antiperovskite Mn3SnN(111), top layer N, then Mn3Sn and, on the other side, top layer Mn3Sn, then N
functional: DFT-r2SCAN
surface energy averaged over both terminations: 1.13 J m-2
average isotropic surface stress (positive = tensile): 1.0 N/m

La8Bi4SbTe3(10-11) [R-3m], top layer half a plane of La, then Bi2SbTe and, on the other side, top layer half a plane of La, then Bi2Te2
functional: r2SCAN+rVV10
surface energy averaged over both terminations: 1.26 J m-2
average isotropic surface stress (positive = tensile): -0.1 N/m

CrNiAs2(100) [Pnnm], top layer As, then CrNi, As, As, CrNi, As, As, CrNi, As and As and, on the other side, top layer As, then CrNi, As, As, CrNi and As
functional: DFT-r2SCAN
surface energy averaged over both terminations: 1.35 J m-2
average isotropic surface stress (positive = tensile): 1.2 N/m

C4H8CuN4O8(110) [C2/c], top layer O, then H and, on the other side, top layer 2 H, then O
functional: r2SCAN+rVV10
surface energy averaged over both terminations: 0.32 J m-2
average isotropic surface stress (positive = tensile): 0.2 N/m

delta-NiIn(111), top layer In, then Ni and, on the other side, top layer Ni, then In
functional: DFT-r2SCAN
surface energy averaged over both terminations: 1.31 J m-2
average isotropic surface stress (positive = tensile): 2.8 N/m

anti-Ruddlesden-Popper Ca4Sb2O(101) [I4/mmm], top layer CaO, then Ca and, on the other side, top layer Ca, then Sb
functional: r2SCAN+rVV10
surface energy averaged over both terminations: 0.94 J m-2
average isotropic surface stress (positive = tensile): 0.0 N/m

CdSnGeAsP [P1], (001) surface, ending in half a plane of Cd over SnAs and, on the other side, ending in half a plane of Cd over GeP
functional: DFT-r2SCAN
surface energy averaged over both terminations: 0.57 J m-2
average isotropic surface stress (positive = tensile): -0.3 N/m

ditantalum silicide(100) [I4/mcm], top layer half a plane of Ta, then Si and, on the other side, top layer half a plane of Ta, then Ta
functional: DFT-r2SCAN
surface energy averaged over both terminations: 3.23 J m-2
average isotropic surface stress (positive = tensile): 2.2 N/m

Ba5Nb4O15(01-11) [P-3m1], top layer BaO, then Ba and, on the other side, top layer Ba, then O
functional: DFT-r2SCAN
surface energy averaged over both terminations: 0.94 J m-2
occupied surface-state energy referenced to the valence band top: 0.34 eV
average isotropic surface stress (positive = tensile): 1.1 N/m

La2RhAu [Amm2], (001) surface, ending in Au over La and, on the other side, ending in Rh over La
functional: DFT-r2SCAN
surface energy averaged over both terminations: 0.83 J m-2
average isotropic surface stress (positive = tensile): 0.9 N/m

FeNb3S6(10-10) [P6322], top layer FeNb2S4, then FeNb2S4 and, on the other side, top layer Nb2S4, then FeNb2S4
functional: DFT-r2SCAN
surface energy averaged over both terminations: 1.42 J m-2
average isotropic surface stress (positive = tensile): 0.1 N/m

Co2ZnGa(101) [I4/mmm], top layer half a plane of Co, then Ga and, on the other side, top layer half a plane of Co, then Zn
functional: DFT-r2SCAN
surface energy averaged over both terminations: 2.00 J m-2
average isotropic surface stress (positive = tensile): 1.9 N/m